Simulation summary

| formula | symmetry | case | theory | remark | density of states within about 0.2 eV of the Fermi energy [states/eV per atom] |
|---|---|---|---|---|---|
| BaSrHgAs₂ | #156 | uniaxially strained by +3% along [11̄00] | DFT (PBEsol) | doubtful | 0.117 |